Simulation summary

interface of In0.375Al0.0625Ga0.5625As0.25P0.75 with Ga0.6875Al0.3125As, pseudomorphic on GaAs(001) by HSE06+SOC -> conduction band lineup (Ga0.6875Al0.3125As measured from In0.375Al0.0625Ga0.5625As0.25P0.75) 0.095 eV, valence band lineup (In0.375Al0.0625Ga0.5625As0.25P0.75 measured from Ga0.6875Al0.3125As) -0.174 eV, calculated energy gap of In0.375Al0.0625Ga0.5625As0.25P0.75 1.796 eV, calculated energy gap of Ga0.6875Al0.3125As 1.718 eV
cubic HfN (100) on an orthorhombic PtO2 (110) substrate by r²SCAN+rVV10 with HSE06 band edges (remark: this method failed a lab check: a barrier's change between two metals on one substrate) -> n-type Schottky barrier 0.94 eV, p-type Schottky barrier 1.17 eV
monoclinic HfZrO4 (001)/cubic ZrN (100) by r²SCAN+rVV10 (remark: this method missed its lab check) -> bulk static ε_zz of the film material (z along the film normal) 19.9, high-frequency relative permittivity ε_∞ of the film's bulk crystal along the interface normal 4.82
fcc Co (110)/cubic Th3P4 (110) by r²SCAN+rVV10 (remark: this method failed a lab check: work of separation) -> work of separation 2.86 J m⁻²